Calculated properties

Formula, Case, Theory, Shortest Co-H distance [angstrom]
one Co atom on free-standing monolayer h-BN with a four-atom hole (one N and its three neighbours) whose 6 rim atoms each carry one H, at the transition state for passing through, r²SCAN+rVV10, 2.01